1. HfTa<sub>3</sub>C<sub>4</sub> [Pm-3m]: PET-OMAD-S (machine-learned potential) bulk modulus 290 GPa
2. TaNbSi [P3m1]: PET-OMAD-S (machine-learned potential) formation energy -0.05 eV per atom
3. Pb [Fm-3m]: PBEsol density of states within about 0.2 eV of the Fermi level 0.489 states/eV per atom, mean Fermi velocity 14.33 10⁵ m/s, shear modulus (Hill average) 13.27 GPa, Young's modulus (Hill average) 36.44 GPa, elastic constant C11 57.30 GPa, elastic constant C12 43.39 GPa; vs experiment: shear modulus = 5.5 GPa (fcc), Young's modulus = 16 GPa (fcc, 298 K), C11 = 48 GPa (fcc, single crystal), C12 = 41 GPa (single crystal, 298 K)
4. rock salt LaTe [Fm-3m], at a pressure of 3 GPa: r2SCAN phonon-limited resistivity at 300 K 25.2 μΩ cm; vs experiment: LaTe (NaCl type, Fm-3m) at ambient pressure: resistivity = 50 μΩ cm